Computed values

Compound, Space group, System, Theory, Remark, "Change in the work of rigid separation from the pure host value, per tungsten atom [eV]", "Ideal cleavage strength (rigid separation, estimated at the opening where the r2SCAN stress peaks) [GPa]", Relative change in cohesive strength vs. the pure crystal (estimated at the r2SCAN peak-stress separation) [%]
Ir, Fm-3m, "cleavage through a sheet of W on Ir sites in the (111) plane, 3.91 W per nm² or 1 per 4 primitive cells of the plane, neutral cell, cut between atomic planes 2.22 Å apart", RPBE on rescaled r2SCAN geometries, not checked against measurements, 0.63, 39.3, 5.3